First-principles data

We ran the study of adsorption in HSE06+D4 (starting from r²SCAN's structures) on Ge2 O6 Sn1(11-1) (No. 15) and found that its adsorption energy of CO by HSE06+D4 is -1.47 eV. When Al1 Cu1 Hg2 Te4(010) (No. 31) (slab: large) is calculated with the study of adsorption in HSE06+D4 (starting from r²SCAN's structures), the adsorption energy of CO by HSE06+D4 is -0.17 eV. When Cs1 In3 O5(101) (No. 62) is calculated with the study of adsorption in HSE06+D4 (starting from r²SCAN's structures), the adsorption energy of CO by HSE06+D4 is -0.30 eV. We ran the study of adsorption in HSE06+D4 (starting from r²SCAN+rVV10's structures) on Ga1 Na1 Te2(110) (No. 140) and found that its adsorption energy of CO by HSE06+D4 is -0.22 eV. We ran the study of adsorption in HSE06+D4 (starting from r²SCAN+rVV10's structures) on Au3 Rb3 Sb2(0001) (No. 166) and found that its adsorption energy of CO by HSE06+D4 is -0.29 eV. When Ca1 F5 Fe1(10-2) (No. 14) is calculated with the study of adsorption in HSE06+D4 (starting from r²SCAN's structures), the adsorption energy of CO by HSE06+D4 is -0.46 eV. When Cu3 La2 Pd4(010) (No. 64) is calculated with the study of adsorption in HSE06+D4 (starting from r²SCAN's structures), the adsorption energy of CO by HSE06+D4 is -1.25 eV. When As1 P1 Sn1 Zn1(102) (No. 24) (slab: large) is calculated with the study of adsorption in HSE06+D4 (starting from r²SCAN's structures), the adsorption energy of CO by HSE06+D4 is -0.46 eV. We ran the study of adsorption in HSE06+D4 (starting from r²SCAN's structures) on Ba7 Mo1 Nb4 O20(01-11) (No. 156) and found that its adsorption energy of CO by HSE06+D4 is -0.70 eV. We ran the study of adsorption in HSE06+D4 (starting from r²SCAN's structures) on Mo1 V1(111) (No. 65) and found that its adsorption energy of CO by HSE06+D4 is -2.72 eV. When the (011) surface of Bi3TaO7 (C2221) is calculated with the study of adsorption in HSE06+D4 (starting from r²SCAN's structures), the adsorption energy of CO by HSE06+D4 is -0.36 eV. When B-niobium(V) oxide(111) is calculated with the study of adsorption in HSE06+D4 (starting from r²SCAN's structures), the adsorption energy of CO by HSE06+D4 is -0.45 eV.